Computed values

According to HSE06, TlTa(AsO4)2 (P-3m1) has a calculated minimum direct band gap of 4.96 eV, a calculated band gap with SOC of 4.53 eV and a calculated direct band gap with SOC of 4.92 eV.
According to r2SCAN, SrY4Pd5 (P4/mmm) has a ρλ product along the least favorable axis of 17.9 ×10⁻¹⁶ Ω m².
According to r2SCAN, TbFe2Si2 (I4/mmm) (remark: 4f moments left out) has a normalized volume derivative of the magnetic moment, (V/M)(dM/dV) of 0.70 and an inverse volume compressibility of 128 GPa.
According to r2SCAN, Y3Ga3Al2 (Cmcm) has an Y 4d PDOS at E_F (states/eV/Y atom) of 0.84, a Ga 4s PDOS at E_F (states/eV/Ga atom) of 0.031, a Ga 4p PDOS at E_F (states/eV/Ga atom) of 0.24 and an Al 3p PDOS at E_F (states/eV/Al atom) of 0.22.